Simulation summary

r2SCAN with semicore states gives a Ga atom (bonded to 4 O at 1.81 to 1.94 Å) in amorphous InGaZnO4 of low density (5.24 g/cm³) (defect-free, quenched sample 7) (remark: such values missed their lab check; a learned potential made the glass; the sign means little, as η is near 1) a ⁷¹Ga C_Q of 25.4 MHz.